Task: estimate the DFT (r2SCAN) result for a neutral vacancy on the germanium sublattice (V_Ge) (site 3 of 9) in ordered Ge0.75Si0.25 (Cm) (Ge-rich limit, 36-atom supercell) (remark: doubtful: it includes the strain energy of another functional's geometry).
Answer: defect formation enthalpy ΔH_f 3.61 eV